crystal	symmetry	theory	near-Fermi-level density of states (DOS, window half-width ≈ 0.4 eV) [states/eV per atom]
Mg2Rh5B4	Fmmm	r²SCAN	0.291